Computed values

Al5Mo in R-3c, antisite disorder, long-range order parameter -0.01, where 1 is ordered and 0 random by r2SCAN on PBEsol geometries (remark: a cell changed shape, which a film might not allow) -> approx. Al share of PDOS(EF) 26 %, approx. Mo share of PDOS(EF) 74 %
RuAl in Pm-3m, randomly placed interstitial H atoms, 2.8 per 100 lattice sites by r2SCAN on PBEsol geometries -> approx. Ru share of PDOS(EF) 100 %, approx. Al share of PDOS(EF) 0.0 %, approx. H share of PDOS(EF) 0.0 %
LuSi in Cmcm, randomly placed Si vacancies, 6.2 per 100 lattice sites, or 12% of the Si sites by r2SCAN on PBEsol geometries -> approx. Lu share of PDOS(EF) 88 %, approx. Si share of PDOS(EF) 12 %
tungsten disilicide (WSi2) in I4/mmm, N atoms dispersed at random in the lattice interstices, 12.2 for every 100 atomic sites of the perfect crystal by r2SCAN on PBEsol geometries (remark: a cell changed shape, which a film might not allow) -> approx. W share of PDOS(EF) 81 %, approx. Si share of PDOS(EF) 14 %, approx. N share of PDOS(EF) 5 %